Simulation summary

According to DFT (r2SCAN), HfTi₃C₃Si (R3m) has a cell volume per atom of 12.3 A^3/atom. At the rev-vdW-DF2 level, Ba₂IrO₄ (barium iridium oxide) (I4/mmm) (+1% isotropic strain within the (001) plane) shows a cell volume per atom of 15.9 A^3/atom. At the PET-OMAD-S (machine-learned potential) level, Ga₅N₃Sb₂ (R3m) (remark: without LO-TO splitting) shows a highest-frequency Γ mode without LO–TO splitting of 657 cm⁻¹. At the DFT (PBEsol) level, UCuAs₂ (uranium copper arsenide) (P4/nmm) (+0.5% isotropic strain within the (001) plane) shows a lattice parameter a of 3.925 Å, a unit-cell edge length c of 9.264 Å, a D_calc of 10.51 g/cm3, a ⟨d_NN⟩ of 2.674 Å, a shortest As–neighbor distance in the first coordination shell of 2.504 Å and a longest As bond length in the first coordination shell of 2.942 Å. Experiment gives unstrained UCuAs2 (tetragonal, P4/nmm) a density of 10.04 g/cm³.